[DFT-r2SCAN] CdPd2Gd2 (P4/mbm, #127): absolute value of the volume change per inserted hydrogen atom = 2.8 Å^3